At the LDA level, the (11-20) surface of Hf4BiAsP2 (space group P-6m2) (9.3 Å film) (remark: doubtful: it includes the strain energy of another functional's geometry) shows a surface energy σ of 1.97 J m-2.
According to r2SCAN, tetragonal Zr3Ag5 (110) (space group P4/mmm, No. 123) (4.7 Å thick film) has a surface energy σ of 1.29 J m-2.